Simulation summary

Crystal; System; Method; Remark; Result
the reaction W((CH3)3CN)2(N(CH3)2)2* → W((CH3)3CN)2(CH3NCH2)(N(CH3)2)* + H* on Si-terminated tetragonal WSi2(112); -; rev-vdW-DF2; this method missed its lab check; "activation energy from the adsorbed reactant 1.78 eV; Ea,app (from the gas-phase reactant) -1.01 eV"
reaction CH* → C* + H* on Si/Ti-terminated C54-TiSi2(131) (axes a < b < c); -; r2SCAN+rVV10//rev-vdW-DF2; the same calculation in rev-vdW-DF2 missed its lab check; activation energy from the adsorbed reactant 1.72 eV
dissociation of adsorbed Al(CH3CH(CH2)CH3)2(Cp) into adsorbed Al(CH3CH(CH2)CH3)2 and adsorbed Cp on Al/Ir-terminated IrAl(110); -; r2SCAN+rVV10//rev-vdW-DF2; the same calculation in rev-vdW-DF2 missed its lab check; "activation energy from the adsorbed reactant 0.55 eV; Ea,app (from the gas-phase reactant) -3.35 eV"
SiH3Br* → SiH3* + Br* on the Si-terminated tetragonal MoSi2(112) surface; -; rev-vdW-DF2; this method missed its lab check; "activation energy from the adsorbed reactant 0.25 eV; Ea,app (from the gas-phase reactant) -0.15 eV"
H loss from cyclo[CCCH2CHCCHCH2CH]* to the surface, giving cyclo[CCCH2CHCCCH2CH]* + H*, on Ir(111); -; rev-vdW-DF2; this method missed its lab check; activation energy from the adsorbed reactant 0.61 eV
the reaction CH2NC(CH3)NC* → CHNC(CH3)NC* + H* on Ru(0001); -; optB88-vdW//rev-vdW-DF2; the same calculation in rev-vdW-DF2 missed its lab check; activation energy from the adsorbed reactant 0.36 eV
the reaction SiH2N(CH3)2* → SiHN(CH3)2* + H* on Mo(110); -; r2SCAN+rVV10//rev-vdW-DF2; the same calculation in rev-vdW-DF2 missed its lab check; activation energy from the adsorbed reactant 0.20 eV
breakdown of CH2CH already adsorbed on nickel (111) into CH2* and CH*; -; r2SCAN+rVV10//rev-vdW-DF2; the same calculation in rev-vdW-DF2 missed its lab check; activation energy from the adsorbed reactant 0.87 eV
elementary step CH3C(CH)CH3* + * → CH3C(C)CH3* + H* on W(110); -; RPBE//rev-vdW-DF2; -; activation energy from the adsorbed reactant 0.31 eV
the reaction Pt(MeCp)(CH3)3* → Pt(MeCp)(CH2)(CH3)2* + H* on Si-terminated PtSi(011) (axes b < a < c); -; r2SCAN+rVV10//rev-vdW-DF2; the same calculation in rev-vdW-DF2 missed its lab check; "activation energy from the adsorbed reactant 1.54 eV; Ea,app (from the gas-phase reactant) 0.29 eV"
the reaction AlH3(N(CH3)3)* → AlH3* + N(CH3)3* on Al/Sc-terminated Al3Sc(111) precovered with 16.4 Al per nm²; 1.16 nm² cell; optB88-vdW//rev-vdW-DF2; "the same calculation in rev-vdW-DF2 missed its lab check on clean surfaces' barriers; the surface itself rearranges; the layer rearranges into a lower form than its reference; only an estimate, as no saddle converged"; "activation energy from the adsorbed reactant 0.64 eV; Ea,app (from the gas-phase reactant) -0.67 eV; coverage-induced shift of the transition-state energy from its clean-surface value, both relative to the gas phase 0.20 eV"
*CH2NH → *CHNH + *H on the Si/Ti-terminated Ti5Si3(0001) facet; -; rev-vdW-DF2; "this method missed its lab check; the program warned about an electronic state"; "activation energy from the adsorbed reactant 0.45 eV; Ea,app (from the gas-phase reactant) -2.38 eV"
bond cleavage in COOH* yielding CO2* and H* on the Mo/N-terminated (001) facet of β-phase Mo2N; -; rev-vdW-DF2; this method missed its lab check; activation energy from the adsorbed reactant 0.82 eV
reaction RhO(cod)* → Rh(cod)* + O* on Rh(111); cod: 1,5-cyclooctadiene; optB88-vdW//rev-vdW-DF2; the same calculation in rev-vdW-DF2 missed its lab check; activation energy from the adsorbed reactant 0.11 eV
the reaction cyclo[CCHCHCHCH]* → cyclo[CCHCCHCH]* + H* on N-terminated ε-TaN(10-11); -; r2SCAN+rVV10//rev-vdW-DF2; the same calculation in rev-vdW-DF2 missed its lab check; activation energy from the adsorbed reactant 1.83 eV
loss of H from cyclo[CH2CH2CHCHCH](a) to yield CpH(a) + H(a) on TaSi2 (Si-terminated (10-12) surface); -; RPBE//rev-vdW-DF2; -; activation energy from the adsorbed reactant 1.01 eV
reaction Ti(CH3)2Cp2* → Ti(CH2)(CH3)Cp2* + H* on Si-terminated TiSi(210) (axes b < c < a); -; optB88-vdW//rev-vdW-DF2; "the same calculation in rev-vdW-DF2 missed its lab check; the barrier may be too low, as DFT didn't follow the whole path"; "activation energy from the adsorbed reactant 1.08 eV; Ea,app (from the gas-phase reactant) -0.10 eV"
*AlFI2 → *AlFI + *I on the Al/Co-terminated CoAl(110) facet; -; rev-vdW-DF2; "this method missed its lab check; an adsorbate has partly split"; activation energy from the adsorbed reactant 0.17 eV
surface reaction SiHOCH(CH2N(CH3)2)(CH3)(ads) → dmap(ads) + SiH(ads) on δ-Ni2Si(100) (Ni termination, b < a < c); dmap: 1-dimethylamino-2-propoxide; r2SCAN+rVV10//rev-vdW-DF2; the same calculation in rev-vdW-DF2 missed its lab check; activation energy from the adsorbed reactant 0.75 eV
CCCC(ads) → CCC(ads) + C(ads) on Al-terminated Al3Ta(110); -; r2SCAN+rVV10//rev-vdW-DF2; the same calculation in rev-vdW-DF2 missed its lab check; activation energy from the adsorbed reactant 1.41 eV
the reaction Hacac* → acac* + H* on Cu(111); Hacac: acetylacetone (enol), acac: acetylacetonate; rev-vdW-DF2; this method missed its lab check; "activation energy from the adsorbed reactant 1.03 eV; Ea,app (from the gas-phase reactant) 0.45 eV"
*HCO → *CO + *H on the N/Ti-terminated TiN(100) facet; -; RPBE//rev-vdW-DF2; -; activation energy from the adsorbed reactant 0.34 eV
*CHOH → *COH + *H on the Al/Rh-terminated RhAl(110) facet; -; rev-vdW-DF2; this method missed its lab check; activation energy from the adsorbed reactant 0.66 eV
the reaction Ru(acac)3* → Ru(acac)2* + acac* on Al-terminated RuAl(100); acac: acetylacetonate; optB88-vdW//rev-vdW-DF2; "the same calculation in rev-vdW-DF2 missed its lab check; the path may rise further; only an estimate, as no saddle converged"; "activation energy from the adsorbed reactant 0.52 eV; Ea,app (from the gas-phase reactant) -3.33 eV"
the reaction H2* → 2 H* on Sc/Si-terminated ScSi(010) (axes c < a < b); -; rev-vdW-DF2; "this method missed its lab check; the program warned about an electronic state"; "activation energy from the adsorbed reactant 0.59 eV; Ea,app (from the gas-phase reactant) 0.37 eV"
cyclo[CH(SiI)CHCHCHCH](ads) → cyclo[CH(Si)CHCHCHCH](ads) + I(ads) over Si-terminated NbSi2 (10-12); -; optB88-vdW//rev-vdW-DF2; the same calculation in rev-vdW-DF2 missed its lab check; activation energy from the adsorbed reactant 0.37 eV
loss of one H atom from adsorbed AlH(CH3)2 to the surface, forming Al(CH3)2* and H*, on Al-terminated Al3Ti(110); -; r2SCAN+rVV10//rev-vdW-DF2; the same calculation in rev-vdW-DF2 missed its lab check; "activation energy from the adsorbed reactant 0.47 eV; Ea,app (from the gas-phase reactant) -1.23 eV"
the reaction CH2OH* → CH2* + OH* on Al-terminated γ-TiAl(110); -; optB88-vdW//rev-vdW-DF2; the same calculation in rev-vdW-DF2 missed its lab check; activation energy from the adsorbed reactant 0.47 eV
scission of surface-bound SiH3SiH2SiH2 into surface-bound SiH2SiH2 and SiH3 on the Ni/Si termination of NiSi(111); -; RPBE//rev-vdW-DF2; -; activation energy from the adsorbed reactant 0.68 eV
decomposition of surface-bound CH3CH(CH3)CH3 to CH3C(CH3)CH3* and H* on Ru/Si-terminated CsCl-type RuSi (110); -; RPBE//rev-vdW-DF2; the reactant is unbound in this method, so this means little; activation energy from the adsorbed reactant 1.66 eV
*SiH2Cl → *SiHCl + *H on the Co/Si-terminated CoSi(100) facet; -; r2SCAN+rVV10//rev-vdW-DF2; "the same calculation in rev-vdW-DF2 missed its lab check; the slab's lower magnetic state isn't used; the top lies below the separated reactants or products"; activation energy from the adsorbed reactant 0.20 eV
breakdown of C2H5 already adsorbed on cobalt (0001) into CH3* and CH2*; -; r2SCAN+rVV10//rev-vdW-DF2; the same calculation in rev-vdW-DF2 missed its lab check; activation energy from the adsorbed reactant 1.31 eV